Computed values

We ran r²SCAN with a full core hole on an O atom (neighbours Ga at 1.80 Å (which has 4 O), Zn at 1.87 Å (4 O), Zn at 1.97 Å (4 O)) in a-InGaZnO₄ (low density, 5.53 g/cc) (undefected host, quenched structure no. 1, broadening width 1 eV, energies corrected to reproduce the experimental peak in ZnO) (remark: such values missed their lab check; a learned potential made the glass) and found that its onset of the O K-edge absorption (where the cross-section reaches 0.25 Mb) is 532.15 eV, its centroid of the O K-edge absorption (over 528 to 548 eV) is 538.90 eV, its peak energy of the O K-edge absorption (1st of 2 peaks) is 535.8 eV and its peak energy of the O K-edge absorption (2nd of 2 peaks) is 542.2 eV.
When an O atom (neighbours In at 2.06 Å (which has 5 O), In at 2.07 Å (6 O), In at 2.13 Å (6 O)) in amorphous In-Ga-Zn oxide (In:Ga:Zn = 4:1:1) (defect-free, quenched sample 1, 1 eV broadening, energy scale calibrated to ZnO's measured peak) is calculated with r²SCAN with a full core hole (remark: such values missed their lab check; a learned potential made the glass), the onset of the O K-edge absorption (where the cross-section reaches 0.25 Mb) is 531.36 eV, the centroid of the O K-edge absorption (over 528 to 548 eV) is 538.26 eV, the peak energy of the O K-edge absorption (1st of 3 peaks) is 533.4 eV, the peak energy of the O K-edge absorption (2nd of 3 peaks) is 538.1 eV and the peak energy of the O K-edge absorption (3rd of 3 peaks) is 540.6 eV.
When an O atom (neighbours Zn at 2.02 Å (which has 4 O), In at 2.15 Å (5 O), In at 2.15 Å (6 O), In at 2.17 Å (5 O)) in amorphous multicomponent oxide with In, Ga and Zn cations in a mole ratio of 1:1:2 (undefected host, quenched structure no. 2, broadening width 1 eV, energies corrected to reproduce the experimental peak in ZnO) is calculated with r²SCAN with a full core hole (remark: such values missed their lab check; a learned potential made the glass), the onset of the O K-edge absorption (where the cross-section reaches 0.25 Mb) is 531.86 eV, the centroid of the O K-edge absorption (over 528 to 548 eV) is 538.42 eV, the peak energy of the O K-edge absorption (1st of 3 peaks) is 533.4 eV, the peak energy of the O K-edge absorption (2nd of 3 peaks) is 537.0 eV and the peak energy of the O K-edge absorption (3rd of 3 peaks) is 539.1 eV.
We ran r²SCAN with half a core hole on an O atom (neighbours In at 2.07 Å (which has 5 O), In at 2.07 Å (6 O), In at 2.08 Å (6 O)) in amorphous In-Ga oxide (In:Ga = 1:1) (defect-free, quenched sample 2, 1 eV broadening, energy scale calibrated to ZnO's measured peak) (remark: such values missed their lab check; a learned potential made the glass) and found that its onset of the O K-edge absorption (where the cross-section reaches 0.25 Mb) is 531.26 eV, its centroid of the O K-edge absorption (over 528 to 548 eV) is 538.48 eV, its peak energy of the O K-edge absorption (1st of 2 peaks) is 532.8 eV and its peak energy of the O K-edge absorption (2nd of 2 peaks) is 539.4 eV.
When an O atom (neighbours Ga at 1.90 Å (which has 4 O), In at 2.22 Å (6 O), In at 2.32 Å (6 O)) in amorphous multicomponent oxide with In, Ga and Zn cations in a mole ratio of 3:1:1 (undefected host, quenched structure no. 4, broadening width 1 eV, energies corrected to reproduce the experimental peak in ZnO) is calculated with r²SCAN with half a core hole (remark: such values missed their lab check; a learned potential made the glass), the onset of the O K-edge absorption (where the cross-section reaches 0.25 Mb) is 531.53 eV, the centroid of the O K-edge absorption (over 528 to 548 eV) is 538.28 eV, the peak energy of the O K-edge absorption (1st of 3 peaks) is 533.8 eV, the peak energy of the O K-edge absorption (2nd of 3 peaks) is 537.4 eV and the peak energy of the O K-edge absorption (3rd of 3 peaks) is 543.2 eV.
We ran r²SCAN with a full core hole on an O atom (neighbours In at 2.12 Å (which has 5 O), In at 2.15 Å (6 O), In at 2.19 Å (5 O), In at 2.20 Å (5 O)) in amorphous In₂O₃ (undefected host, quenched structure no. 4, broadening width 1 eV, energies corrected to reproduce the experimental peak in ZnO) (remark: such values missed their lab check; a learned potential made the glass) and found that its onset of the O K-edge absorption (where the cross-section reaches 0.25 Mb) is 531.86 eV, its centroid of the O K-edge absorption (over 528 to 548 eV) is 538.56 eV, its peak energy of the O K-edge absorption (1st of 3 peaks) is 533.6 eV, its peak energy of the O K-edge absorption (2nd of 3 peaks) is 536.0 eV and its peak energy of the O K-edge absorption (3rd of 3 peaks) is 539.0 eV.
When an O atom (neighbours In at 2.08 Å (which has 5 O), In at 2.16 Å (6 O), In at 2.19 Å (5 O), In at 2.33 Å (6 O); 2.54 Å from the defect) at an O vacancy (charge 0; the missing O was bonded to 3 In and 1 Zn; nearest metals Zn at 1.6 Å, In at 2.0 Å, In at 2.2 Å, In at 2.4 Å and In at 3.6 Å) in amorphous multicomponent oxide with In, Ga and Zn cations in a mole ratio of 5:1:3 (convolved with a 1 eV broadening function, energies calibrated on the observed peak of ZnO) is calculated with r²SCAN with a full core hole (remark: such values missed their lab check; a learned potential made the glass; it may ionize in a larger cell), the onset of the O K-edge absorption (where the cross-section reaches 0.25 Mb) is 531.27 eV, the centroid of the O K-edge absorption (over 528 to 548 eV) is 538.44 eV, the peak energy of the O K-edge absorption (1st of 3 peaks) is 532.5 eV, the peak energy of the O K-edge absorption (2nd of 3 peaks) is 538.4 eV and the peak energy of the O K-edge absorption (3rd of 3 peaks) is 541.9 eV.
When an O atom (neighbours Ga at 1.82 Å (which has 4 O), Zn at 1.90 Å (4 O), Zn at 1.95 Å (5 O)) in amorphous multicomponent oxide with In, Ga and Zn cations in a mole ratio of 5:1:6 (undefected host, quenched structure no. 2, broadening width 1 eV, energies corrected to reproduce the experimental peak in ZnO) is calculated with r²SCAN with a full core hole (remark: such values missed their lab check; a learned potential made the glass), the onset of the O K-edge absorption (where the cross-section reaches 0.25 Mb) is 532.13 eV, the centroid of the O K-edge absorption (over 528 to 548 eV) is 538.71 eV, the peak energy of the O K-edge absorption (1st of 3 peaks) is 534.5 eV, the peak energy of the O K-edge absorption (2nd of 3 peaks) is 537.1 eV and the peak energy of the O K-edge absorption (3rd of 3 peaks) is 538.5 eV.
When an O atom (neighbours Zn at 1.97 Å (which has 4 O), Zn at 1.99 Å (5 O), Zn at 2.00 Å (4 O), Ga at 2.04 Å (5 O)) in amorphous multicomponent oxide with In, Ga and Zn cations in a mole ratio of 3:1:2 (undefected host, quenched structure no. 2, broadening width 1 eV, energies corrected to reproduce the experimental peak in ZnO) is calculated with r²SCAN with half a core hole (remark: such values missed their lab check; a learned potential made the glass), the onset of the O K-edge absorption (where the cross-section reaches 0.25 Mb) is 532.12 eV, the centroid of the O K-edge absorption (over 528 to 548 eV) is 539.19 eV, the peak energy of the O K-edge absorption (1st of 4 peaks) is 534.6 eV, the peak energy of the O K-edge absorption (2nd of 4 peaks) is 536.8 eV, the peak energy of the O K-edge absorption (3rd of 4 peaks) is 539.8 eV and the peak energy of the O K-edge absorption (4th of 4 peaks) is 546.2 eV.
We ran r²SCAN with a full core hole on an O atom (neighbours Ga at 1.88 Å (which has 4 O), Ga at 1.91 Å (4 O), Ga at 2.10 Å (5 O), Zn at 2.13 Å (5 O)) in amorphous multicomponent oxide with In, Ga and Zn cations in a mole ratio of 1:3:2 (undefected host, quenched structure no. 4, broadening width 1 eV, energies corrected to reproduce the experimental peak in ZnO) (remark: such values missed their lab check; a learned potential made the glass) and found that its onset of the O K-edge absorption (where the cross-section reaches 0.25 Mb) is 532.98 eV, its centroid of the O K-edge absorption (over 528 to 548 eV) is 538.73 eV, its peak energy of the O K-edge absorption (1st of 2 peaks) is 535.1 eV and its peak energy of the O K-edge absorption (2nd of 2 peaks) is 538.7 eV.